First-principles data

Q: What does r2SCAN give for VCuSi2 (space group P4/nmm)?
A: The bulk modulus is 169 GPa.

Q: What does r2SCAN give for IrMgRuSb (space group P4/nmm, No. 129)?
A: The bulk modulus is 184 GPa.

Q: What does PBE give for InPtTb (space group P-62m, No. 189)?
A: The bulk modulus is 100 GPa.

Q: What does r2SCAN give for CaF6NaSc (space group P-6, No. 174)?
A: The bulk modulus is 94 GPa.

Q: What does r2SCAN+rVV10 give for Cd3P2 (space group P42/nmc, No. 137)?
A: The bulk modulus is 60 GPa.

Task: estimate the r2SCAN result for MgTlY (space group P63mc, No. 186).
Answer: bulk modulus 55 GPa

Q: What does r2SCAN give for AlMo2ReSi5 (space group I4mm, No. 107)?
A: The bulk modulus is 221 GPa.

Task: estimate the r2SCAN result for BiEu3Li3Pb2 (space group P-6m2, No. 187).
Answer: bulk modulus 32 GPa

Task: estimate the r2SCAN result for Al2CaO4 (space group Fd-3m, No. 227).
Answer: bulk modulus 178 GPa

Task: estimate the r2SCAN+rVV10 result for NaGeBr3 (space group Cc).
Answer: bulk modulus 14 GPa

Task: estimate the r2SCAN result for Al2F7Na (space group Imma, No. 74).
Answer: bulk modulus 74 GPa

Q: What does r2SCAN+rVV10 give for Ru2SiZr (space group Fm-3m, No. 225)?
A: The bulk modulus is 242 GPa.

Q: What does r2SCAN give for HfZn3 (space group Pm-3m, No. 221)?
A: The bulk modulus is 113 GPa.

Task: estimate the r2SCAN+U result for KMoO3 (space group Pm-3m, No. 221).
Answer: bulk modulus 198 GPa

Q: What does r2SCAN+rVV10 give for CLi2Mg (space group Fm-3m, No. 225)?
A: The bulk modulus is 68 GPa.

Task: estimate the r2SCAN result for Li3Tl (space group Pm-3m).
Answer: bulk modulus 23 GPa

Task: estimate the r2SCAN result for Cu2HfP4Sc2 (space group P-3m1, No. 164) (spin-unpolarized).
Answer: bulk modulus 116 GPa

Q: What does r2SCAN+rVV10 give for AcClO (space group P4/nmm, No. 129)?
A: The bulk modulus is 76 GPa.

Task: estimate the r2SCAN result for LiAlO2 (space group R-3m).
Answer: bulk modulus 152 GPa

Task: estimate the PBE result for CrNbN (space group P4/nmm).
Answer: bulk modulus 282 GPa

Q: What does r2SCAN give for B2BeS4 (space group I-4, No. 82)?
A: The bulk modulus is 97 GPa.

Q: What does r2SCAN give for GeRuTi (space group P-62m, No. 189)?
A: The bulk modulus is 201 GPa.

Q: What does r2SCAN give for RhTeY (space group F-43m, No. 216)?
A: The bulk modulus is 106 GPa.

Q: What does r2SCAN give for CoLu2Si3 (space group P6/mmm, No. 191)?
A: The bulk modulus is 114 GPa.

Q: What does r2SCAN give for EuFe2Ge2 (space group I4/mmm, No. 139)?
A: The bulk modulus is 87 GPa.

Task: estimate the r2SCAN result for LiNi2Si (space group Fm-3m).
Answer: bulk modulus 166 GPa

Q: What does r2SCAN+rVV10 give for ThTaN3 (space group Pnma)?
A: The bulk modulus is 262 GPa.

Task: estimate the r2SCAN result for In2Pd3ZnZr2 (space group P-4m2, No. 115).
Answer: bulk modulus 138 GPa

Q: What does r2SCAN give for AuF3Rb (space group Pm-3m, No. 221)?
A: The bulk modulus is 70 GPa.

Task: estimate the PBE result for HfPt3 (space group P63/mmc, No. 194).
Answer: bulk modulus 229 GPa

Q: What does r2SCAN give for tetragonal CsAuBr3 perovskite (space group I4/mmm)?
A: The bulk modulus is 15 GPa.

Task: estimate the PBE result for Gd2NiZn3 (space group Pmc21, No. 26).
Answer: bulk modulus 71 GPa